PET-OMat-S (machine-learned potential) predicts that the (100) LaYBC2 surface (I4mm, #107) (film thickness 9.4 Å) (remark: doubtful: the cell's symmetry or starting geometry may have kept it from a lower structure) has a surface energy of 1.16 J/m².

PET-OMat-S (machine-learned potential) gives the (100) Sc2Cu2Zn3 surface (C2/m, #12) (film thickness 12.5 Å) a surface energy of 1.26 J/m².

r2SCAN+SOC gives the (100) Zr8Au surface (I4/mmm, #139) (film thickness 9.6 Å) (remark: doubtful: it includes the strain energy of another functional's geometry) a surface energy of 1.80 J/m².

r2SCAN+D3(BJ)-ATM gives the (110) Sc2PdAg surface (P4/mmm, #123) (film thickness 11.7 Å) a surface energy of 1.41 J/m².